Calculated properties

formula	method	remark	result
Fe substitutional at the Zr site of freestanding single-layer 1T-ZrS₂	hybrid DFT (HSE06)	a hybrid suits the metal reservoir poorly; a lower bound, as the guest's own compounds aren't counted; not checked against measurements	formation energy when neutral (Zr-rich, with Fe from bcc Fe) 5.20 eV; formation energy when neutral (S-rich, with Fe from bcc Fe) -0.09 eV
F-on-Se substitutional defect in suspended monolayer 2H-WSe₂ subjected to 2% equibiaxial tension	rev-vdW-DF2	a lower bound, as the guest's own compounds aren't counted; not checked against measurements	formation energy when neutral (W-rich, with F from F2 gas) -1.00 eV; formation energy when neutral (Se-rich, with F from F2 gas) -0.28 eV
manganese substituting for molybdenum next to one hydrogen adatom in free-standing monolayer 2H-MoSe₂	rev-vdW-DF2	the same atoms are lower as another defect; not checked against measurements	formation energy when neutral (from α-Mn, H2 gas and bcc Mo) 2.48 eV
an adatom of Ti on free-standing monolayer SnSe (puckered)	hybrid DFT (HSE06)	the same atoms are lower as another defect; not checked against measurements	formation energy when neutral (from hcp Ti) 1.53 eV
Zn adatom on a freestanding 2H-WS₂ monolayer	r2SCAN+rVV10	not checked against measurements	formation energy when neutral (from hcp Zn) 1.51 eV
free-standing pentagonal PdS₂ ML with Se on one S site	r2SCAN+rVV10	a lower bound, as the guest's own compounds aren't counted; not checked against measurements	formation energy when neutral (S-rich, with Se from solid Se) 0.12 eV; formation energy when neutral (Pd-rich, with Se from solid Se) -0.20 eV
H_i (within the layer) in free-standing single-layer GaS	r2SCAN+rVV10	not checked against measurements	formation energy when neutral (from H2 gas) 1.59 eV
Hf_N in free-standing monolayer h-BN	rev-vdW-DF2	the same atoms are lower as another defect; depends on the cell's size; a lower bound, as the guest's own compounds aren't counted; not checked against measurements	formation energy when neutral (B-rich, with Hf from hcp Hf) 7.71 eV; formation energy when neutral (N-rich, with Hf from hcp Hf) 10.26 eV
freestanding 2H-phase MoS₂ monolayer with one S atom replaced by P under 2% in-plane biaxial compression	r2SCAN+rVV10	not checked against measurements	formation energy when neutral (from black P and α-S) 2.20 eV